Task: estimate the r2SCAN result for Na3B7O12 in #219.
Answer: formation energy -2.5 eV/atom

Task: estimate the r2SCAN result for Ba2MgPd6 in Fm-3m.
Answer: formation energy -0.4 eV/atom

Task: estimate the r2SCAN result for Pb4NiS4 in #215.
Answer: formation energy -0.5 eV/atom

Q: What does r2SCAN give for TiTa4MoAs6 in P-6m2?
A: The formation energy is -0.6 eV/atom.